Computed values

Compound, System, Method, Remark, Initial-state Ga 1s binding-energy shift (relative to its element's mean in the defect-free film) [eV], Initial-state Ga 1s binding-energy shift (relative to the same atom without the defect) [eV]
amorphous Ga2O3, "Ga atom (bonded to 4 O; 3.60 Å from the defect) at interstitial H (charge -1; as H on metal; nearest metals Ga at 1.6 Å, Ga at 2.5 Å, Ga at 3.0 Å, Ga at 3.2 Å and Ga at 3.3 Å)", r2SCAN, "not checked against measurements; a learned potential made the glass; usually not the lowest form at this charge; includes a lasting rearrangement of the glass; without the cell's charged background, about 0.2 eV higher per unit of positive charge; with the core hole its sign may differ", 0.15, 0.02